First-principles data

Calculations on an extra Y atom in amorphous Ru80P20 (relaxed from the largest voids, mean over sites) with DFT (r2SCAN) (remark: a learned potential made the glass) yield an Y Bader charge at the local minimum of 1.64 e, a volume of the Bader basin of Y at its resting site of 12.9 Å3, a magnetic moment of Y at its equilibrium site of 0 Bohr magnetons and a nearest-neighbour distance from Y at its equilibrium position of 2.73 angstrom.
With DFT (r2SCAN), we obtain for vacancy-assisted yttrium migration in MoSi2 in I4/mmm, no. 139 (on Mo's site, paired with a vacancy of Mo) a Q_Bader(Y), lowest-energy state of 1.36 e, a μ(Y) in the lowest-energy state of 0 Bohr magnetons, a defect-induced volume change upon relaxation, lowest-energy state of 11.4 Å3, a nearest yttrium-silicon separation in the lowest-energy state of 2.71 angstrom and a nearest yttrium-molybdenum separation in the lowest-energy state of 3.11 angstrom.